We ran B2GP-PLYP-D3(BJ)//ωB97X-D3(BJ) on the gas-phase ion-pair formation e⁻ + Si(OMe)3(OtBu) → Si(OMe)2(OtBu)⁺ + OCH3⁻ + e⁻ (remark: not checked against measurements) and found that its reaction threshold energy from thermochemistry at 0 K is 9.54 eV.
We ran r²SCAN-D4//ωB97X-D3(BJ) on the gas-phase ion-pair formation e⁻ + SnCl3(NEtMe) → SnCl3⁻ + NEtMe⁺ (rearranged) + e⁻ (remark: not checked against measurements) and found that its reaction threshold energy from thermochemistry at 0 K is 3.58 eV.
When the gas-phase ion-pair formation e⁻ + SbH2(NMe2) → SbH2⁻ + NMe2⁺ + e⁻ is calculated with B2GP-PLYP-D3(BJ)//ωB97X-D3(BJ) (remark: not checked against measurements; a ground state's spin is unsure; the ion is taken intact, though it has a lower isomer), the reaction threshold energy from thermochemistry at 0 K is 9.62 eV.
We ran PBE0-D3(BJ)//ωB97X-D3(BJ) on gas-phase negative ion formation via e⁻ + AlHF₂ → AlHF + F⁻ (remark: not checked against measurements) and found that its reaction threshold energy from thermochemistry at 0 K is 3.28 eV.
When the gas-phase dissociative ionization e⁻ + SnCl(OEt) → Sn(OEt)⁺ + Cl + 2 e⁻ is calculated with PBE0-D3(BJ)//ωB97X-D3(BJ) (remark: not checked against measurements), the reaction threshold energy from thermochemistry at 0 K is 10.54 eV.
We ran PBE0-D3(BJ)//ωB97X-D3(BJ) on the gas-phase ion-pair formation e⁻ + RhCp(OH2) → RhCp⁻ + H2O⁺ + e⁻ (remark: not checked against measurements) and found that its reaction threshold energy from thermochemistry at 0 K is 12.32 eV.
When dissociative ionization of gas-phase AlFCl₂ by electron impact to give AlFCl⁺ + Cl + 2e⁻ is calculated with B2GP-PLYP-D3(BJ)//ωB97X-D3(BJ) (remark: not checked against measurements), the reaction threshold energy from thermochemistry at 0 K is 13.10 eV.
When the gas-phase ion-pair formation e⁻ + Se(SiMe3)F → Se(SiMe3)⁺ + F⁻ + e⁻ is calculated with ωB97M-V//ωB97X-D3(BJ) (remark: not checked against measurements), the reaction threshold energy from thermochemistry at 0 K is 8.40 eV.
We ran B2GP-PLYP-D3(BJ)//ωB97X-D3(BJ) on the gas-phase dissociative ionization e⁻ + FeH(CO)4 → FeH(CO)3⁺ + CO + 2 e⁻ (remark: not checked against measurements) and found that its reaction threshold energy from thermochemistry at 0 K is 10.36 eV.
When the gas-phase ion-pair formation e⁻ + GeCl2(OH)2 → GeCl(OH)2⁺ + Cl⁻ + e⁻ is calculated with ωB97M-V//ωB97X-D3(BJ) (remark: not checked against measurements), the reaction threshold energy from thermochemistry at 0 K is 8.36 eV.
When gas-phase negative ion formation via e⁻ + C₆HF₅ → C₆F₅ + H⁻ (parent molecule: pentafluorobenzene) is calculated with r²SCAN-D4//ωB97X-D3(BJ) (remark: not checked against measurements), the reaction threshold energy from thermochemistry at 0 K is 4.16 eV.
When the gas-phase electron-impact dissociative ionization ScH₂(OH) + e⁻ → H⁺ + ScH(OH) + 2e⁻ is calculated with CCSD(T)//ωB97X-D3(BJ) (remark: not checked against measurements), the reaction threshold energy from thermochemistry at 0 K is 16.78 eV.
When CBrI⁻ formation by electron attachment to gas-phase CClBrI with loss of a neutral chlorine atom is calculated with ωB97M-V//ωB97X-D3(BJ) (remark: not checked against measurements), the reaction threshold energy from thermochemistry at 0 K is 1.02 eV.
We ran PBE0-D3(BJ)//ωB97X-D3(BJ) on dissociative ionization of gas-phase SiClI by electron impact to give SiI⁺ + Cl + 2e⁻ (remark: not checked against measurements) and found that its reaction threshold energy from thermochemistry at 0 K is 11.59 eV.
When the gas-phase reaction e + Ru(C₂H₄)(CO)₄ → CO⁺ + Ru(C₂H₄)(CO)₃ + 2e is calculated with ωB97M-V//ωB97X-D3(BJ) (remark: not checked against measurements), the reaction threshold energy from thermochemistry at 0 K is 15.63 eV.
We ran r²SCAN-D4//ωB97X-D3(BJ) on the gas-phase dissociative electron attachment e⁻ + RhCl(NH2) → Rh(NH2)⁻ + Cl (remark: not checked against measurements; a ground state's spin is unsure) and found that its reaction threshold energy from thermochemistry at 0 K is 2.73 eV.
We ran PBE0-D3(BJ)//ωB97X-D3(BJ) on the gas-phase electron-impact dissociative ionization CF₃SF₅ + e⁻ → F⁺ + SF₄CF₃ + 2e⁻ (parent molecule: trifluoromethylsulfur pentafluoride) (remark: not checked against measurements) and found that its reaction threshold energy from thermochemistry at 0 K is 21.57 eV.
We ran ωB97M-V//ωB97X-D3(BJ) on the gas-phase dissociative ionization e⁻ + MoCp2(NH2) → MoCp2 + NH2⁺ + 2 e⁻ (remark: not checked against measurements) and found that its reaction threshold energy from thermochemistry at 0 K is 13.44 eV.
We ran CCSD(T)//ωB97X-D3(BJ) on the process e⁻ + Ge(SiH₃)₄ → Ge(SiH₃)₃⁻ + SiH₃ (DEA, gas phase) (remark: not checked against measurements) and found that its reaction threshold energy from thermochemistry at 0 K is 0.46 eV.
We ran PBE0-D3(BJ)//ωB97X-D3(BJ) on the gas-phase dissociative electron attachment e⁻ + AlMe2(OSiH3) → AlMe(OSiH3)⁻ + CH3 (remark: not checked against measurements) and found that its reaction threshold energy from thermochemistry at 0 K is 2.23 eV.
When the process e⁻ + MgH(OH) → MgH⁻ + OH (DEA, gas phase) is calculated with ωB97M-V//ωB97X-D3(BJ) (remark: not checked against measurements), the reaction threshold energy from thermochemistry at 0 K is 3.94 eV.
We ran CCSD(T)//ωB97X-D3(BJ) on the gas-phase dissociative electron attachment e⁻ + Et2S → CH3CH2S⁻ + C2H5 (parent molecule: diethyl sulfide) (remark: not checked against measurements) and found that its reaction threshold energy from thermochemistry at 0 K is 1.14 eV.
We ran B2GP-PLYP-D3(BJ)//ωB97X-D3(BJ) on gas-phase negative ion formation via e⁻ + CoCl₂(OH₂) → CoCl(OH₂) + Cl⁻ (remark: not checked against measurements; spin-contaminated) and found that its reaction threshold energy from thermochemistry at 0 K is 0.21 eV.
We ran B2GP-PLYP-D3(BJ)//ωB97X-D3(BJ) on gas-phase negative ion formation via e⁻ + ZrCl₃ → ZrCl₂ + Cl⁻ (remark: not checked against measurements) and found that its reaction threshold energy from thermochemistry at 0 K is 1.78 eV.
When the gas-phase dissociative electron attachment e⁻ + MoCl4(OMe) → MoCl3(OMe)⁻ + Cl is calculated with r²SCAN-D4//ωB97X-D3(BJ) (remark: not checked against measurements), the reaction threshold energy from thermochemistry at 0 K is 0.45 eV.
We ran ωB97M-V//ωB97X-D3(BJ) on the gas-phase dissociative electron attachment e⁻ + AlCl(NCO) → AlCl + NCO⁻ (remark: not checked against measurements) and found that its reaction threshold energy from thermochemistry at 0 K is -0.54 eV.
We ran ωB97M-V//ωB97X-D3(BJ) on the gas-phase dissociative electron attachment e⁻ + MoO2ClI → MoO2Cl + I⁻ (remark: not checked against measurements) and found that its reaction threshold energy from thermochemistry at 0 K is -0.28 eV.
We ran ωB97M-V//ωB97X-D3(BJ) on the gas-phase dissociative electron attachment e⁻ + PdH(acac) → PdH⁻ + acac (acac: acetylacetonato) (remark: not checked against measurements) and found that its reaction threshold energy from thermochemistry at 0 K is 1.40 eV.
When the gas-phase electron-impact dissociative ionization IrF₆ + e⁻ → F⁺ + IrF₅ + 2e⁻ is calculated with PBE0-D3(BJ)//ωB97X-D3(BJ) (remark: not checked against measurements; includes a large, rough spin-orbit shift), the reaction threshold energy from thermochemistry at 0 K is 20.51 eV.
When the gas-phase dissociative ionization e⁻ + RhCp(N2) → RhCp⁺ + N2 + 2 e⁻ is calculated with r²SCAN-D4//ωB97X-D3(BJ) (remark: not checked against measurements; a ground state's spin is unsure), the reaction threshold energy from thermochemistry at 0 K is 7.70 eV.
We ran PBE0-D3(BJ)//ωB97X-D3(BJ) on the gas-phase dissociative ionization e⁻ + InMe3(C2H4) → InMe2(C2H4) + CH3⁺ + 2 e⁻ (remark: not checked against measurements) and found that its reaction threshold energy from thermochemistry at 0 K is 12.47 eV.
We ran CCSD(T)//ωB97X-D3(BJ) on the gas-phase dissociative ionization e⁻ + (CH2SiCl2)2 → C2H4Cl3Si2⁺ (SMILES Cl[Si]1C[Si](Cl)(Cl)C1) (rearranged) + Cl + 2 e⁻ (parent molecule: 1,1,3,3-tetrachloro-1,3-disilacyclobutane) (remark: not checked against measurements) and found that its reaction threshold energy from thermochemistry at 0 K is 11.95 eV.